LC-ωPBE-D3(BJ)/SMD//B3LYP-D4 run on aqueous reaction Al(OH)2(H2O)-OSi(OH)3 + HF (Al–O cleavage, Al silicate cluster model), 3 further explicit waters, etchant at 1 mol/L, a path on which the metal first binds the new group (remark: this method missed its lab check; includes the metal's uptake of water; the metal may hold too few waters; forms with a further bridge, which can be much lower, were left out) finished: Gibbs energy of the reactant complex relative to the separated reactants (25 °C) = -15.3 kJ/mol, Gibbs energy of the second transition state relative to the separated reactants (H transfer, 25 °C) = -18.6 kJ/mol
r2SCAN-D4/SMD//B3LYP-D4 run on the aqueous cleavage of the Ti-N bond of Ti(OH)3-NH2 (a cluster model of the oxidised surface of a nitride of Ti) by H3PO4, 3 further explicit waters, etchant at 1 mol/L, a path on which the metal first binds the new group (remark: this method missed its lab check; includes the metal's uptake of water; the metal may hold too few waters) finished: Gibbs energy of the reactant complex relative to the separated reactants (25 °C) = -37.5 kJ/mol, Gibbs energy of the intermediate relative to the separated reactants (with the bond whole and a new group other than water on the metal, 25 °C) = -68.2 kJ/mol, Gibbs energy of the second transition state relative to the separated reactants (Ti-N breaks and H transfer, 25 °C) = -22.3 kJ/mol, Gibbs energy of the product complex relative to the separated reactants (25 °C) = -80.2 kJ/mol
LC-ωPBE-D3(BJ)/SMD//B3LYP-D4 run on NH3-promoted aqueous hydrolysis of Si(OH)3-H at the Si-H bond, 3 further explicit waters, etchant at 1 mol/L, associative path (remark: this method missed its lab check) finished: Gibbs energy of the reactant complex relative to the separated reactants (25 °C) = 20.7 kJ/mol, Gibbs energy of the first transition state relative to the separated reactants (Si-O forms and H transfer, 25 °C) = 53.2 kJ/mol, Gibbs energy of the first intermediate relative to the separated reactants (adduct, 25 °C) = 45.2 kJ/mol, Gibbs energy of the second transition state relative to the separated reactants (Si-H breaks, 25 °C) = 78.3 kJ/mol, Gibbs energy of the second intermediate relative to the separated reactants (with the bond broken and a new group on the center, 25 °C) = 48.7 kJ/mol, Gibbs energy of the third transition state relative to the separated reactants (H transfer, 25 °C) = 50.6 kJ/mol
PBE0-D3(BJ)/SMD//B3LYP-D4 run on Si–C bond breaking by HF2⁻ ions in aqueous solution for SiF3–C2H5, a cluster model of an unexposed or plasma-treated low-k dielectric film, 3 further explicit waters, etchant at 1 mol/L, associative path (remark: this method missed its lab check) finished: Gibbs energy of the reactant complex relative to the separated reactants (25 °C) = 29.2 kJ/mol, Gibbs energy of the first transition state relative to the separated reactants (Si-F forms, 25 °C) = 38.9 kJ/mol, Gibbs energy of the first intermediate relative to the separated reactants (adduct, 25 °C) = 12.0 kJ/mol, Gibbs energy of the second transition state relative to the separated reactants (Si-F forms and H transfer, 25 °C) = 50.0 kJ/mol, Gibbs energy of the second intermediate relative to the separated reactants (adduct, 25 °C) = 49.1 kJ/mol, Gibbs energy of the third transition state relative to the separated reactants (Si-C breaks and H transfer, 25 °C) = 120.8 kJ/mol
DLPNO-CCSD(T)/CBS//B3LYP-D4 plus ωB97M-V/SMD solvation run on NH3-promoted aqueous hydrolysis of SiF3-H at the Si-H bond, 3 further explicit waters, etchant at 1 mol/L, associative path (remark: this method missed its lab check) finished: Gibbs energy of the reactant complex relative to the separated reactants (25 °C) = 36.9 kJ/mol, Gibbs energy of the first intermediate relative to the separated reactants (adduct, 25 °C) = -31.7 kJ/mol, Gibbs energy of the second transition state relative to the separated reactants (Si-O forms, 25 °C) = 7.2 kJ/mol, Gibbs energy of the second intermediate relative to the separated reactants (adduct, 25 °C) = 6.8 kJ/mol, Gibbs energy of the third transition state relative to the separated reactants (Si-H breaks and 3 H transfers, 25 °C) = 71.8 kJ/mol, Gibbs energy of the product complex relative to the separated reactants (25 °C) = -117.8 kJ/mol
LC-ωPBE-D3(BJ)/SMD//B3LYP-D4 run on aqueous hydrolysis of the silicon–nitrogen bond by H2O in silicon nitride modeled as the Si(OH)3-NHSiH3 cluster, 2 further explicit waters, in pure water, associative path (remark: this method missed its lab check) finished: Gibbs energy of the reactant complex relative to the separated reactants (25 °C) = 18.5 kJ/mol, Gibbs energy of the first transition state relative to the separated reactants (Si-O forms and 2 H transfers, 25 °C) = 88.6 kJ/mol, Gibbs energy of the intermediate relative to the separated reactants (adduct, 25 °C) = 27.4 kJ/mol, Gibbs energy of the second transition state relative to the separated reactants (Si-N breaks, 25 °C) = 33.8 kJ/mol, Gibbs energy of the product complex relative to the separated reactants (25 °C) = -14.4 kJ/mol
PBE0-D3(BJ)/SMD//B3LYP-D4 run on the aqueous cleavage of the Ga-N bond of Ga(OH)2(H2O)-NH2 (a cluster model of GaN) by acid hydrolysis with H3O⁺, 3 further explicit waters, etchant at 1 mol/L, hydrolysis (remark: this method missed its lab check; includes the metal's uptake of water; the metal may hold too few waters) finished: Gibbs energy of the reactant complex relative to the separated reactants (25 °C) = -17.9 kJ/mol
ωB97M-V/C-PCM//B3LYP-D4 run on the aqueous cleavage of the Si-O bond of Si(OH)2-O in the ring Si(OH)2O(SiH2O)3 (a cluster model of SiO2) by OH⁻ with N(CH3)4⁺, 3 further explicit waters, etchant at 1 mol/L, its parts already together, associative path (remark: this method missed its lab check) finished: Gibbs energy of the reactant complex relative to the separated reactants (25 °C) = -23.9 kJ/mol, Gibbs energy of the first transition state relative to the separated reactants (Si-O forms and H transfer, 25 °C) = 25.0 kJ/mol, Gibbs energy of the intermediate relative to the separated reactants (adduct, 25 °C) = -8.1 kJ/mol, Gibbs energy of the second transition state relative to the separated reactants (Si-O breaks, 25 °C) = 15.5 kJ/mol, Gibbs energy of the product complex relative to the separated reactants (25 °C) = -33.3 kJ/mol
ωB97M-V/SMD//B3LYP-D4 run on the aqueous cleavage of the Ge-N bond of GeF3-NH2 (a cluster model of the oxidised surface of a nitride of Ge) by HF, 3 further explicit waters, etchant at 1 mol/L, associative path (remark: this method missed its lab check) finished: Gibbs energy of the reactant complex relative to the separated reactants (25 °C) = 30.8 kJ/mol, Gibbs energy of the first intermediate relative to the separated reactants (adduct, 25 °C) = -21.5 kJ/mol, Gibbs energy of the second transition state relative to the separated reactants (2 H transfers, 25 °C) = -18.4 kJ/mol, Gibbs energy of the second intermediate relative to the separated reactants (adduct, 25 °C) = -48.5 kJ/mol, Gibbs energy of the third transition state relative to the separated reactants (Ge-O forms, 25 °C) = -40.7 kJ/mol, Gibbs energy of the third intermediate relative to the separated reactants (adduct, 25 °C) = -100.8 kJ/mol
ωB97M-V/SMD//B3LYP-D4 run on Si–N bond cleavage by F⁻ in the silicon nitride cluster model Si(NH2)2(OH)-NHSiH3 in aqueous solution, 6 further explicit waters, etchant at 1 mol/L, associative path (remark: this method missed its lab check) finished: Gibbs energy of the reactant complex relative to the separated reactants (25 °C) = 12.0 kJ/mol, Gibbs energy of the first transition state relative to the separated reactants (Si-F forms, 25 °C) = 26.7 kJ/mol, Gibbs energy of the first intermediate relative to the separated reactants (adduct, 25 °C) = 21.3 kJ/mol, Gibbs energy of the second transition state relative to the separated reactants (H transfer, 25 °C) = 51.7 kJ/mol, Gibbs energy of the second intermediate relative to the separated reactants (adduct, 25 °C) = 49.3 kJ/mol, Gibbs energy of the product complex relative to the separated reactants (25 °C) = -18.3 kJ/mol
r2SCAN-D4/SMD//B3LYP-D4 run on aqueous cleavage of the Si-O bond of Si(OH)3-OH by water (helped by NH4⁺), 3 further explicit waters, etchant at 1 mol/L, associative path (remark: this method missed its lab check) finished: Gibbs energy of the reactant complex relative to the separated reactants (25 °C) = 12.4 kJ/mol, Gibbs energy of the intermediate relative to the separated reactants (adduct, 25 °C) = 75.7 kJ/mol, Gibbs energy of the product complex relative to the separated reactants (25 °C) = 13.8 kJ/mol
r2SCAN-D4/SMD//B3LYP-D4 run on aqueous cleavage of the Si-C bond of Si(OH)2F-CH2SiH3 (a cluster model of SiC or SiCO) by OH⁻ with N(CH3)4⁺, 3 further explicit waters, etchant at 1 mol/L, its parts already together, associative path (remark: this method missed its lab check) finished: Gibbs energy of the reactant complex relative to the separated reactants (25 °C) = -29.4 kJ/mol, Gibbs energy of the first transition state relative to the separated reactants (Si-O forms, 25 °C) = 23.5 kJ/mol, Gibbs energy of the intermediate relative to the separated reactants (adduct, 25 °C) = -2.1 kJ/mol, Gibbs energy of the second transition state relative to the separated reactants (Si-C breaks and H transfer, 25 °C) = 85.8 kJ/mol, Gibbs energy of the product complex relative to the separated reactants (25 °C) = -104.1 kJ/mol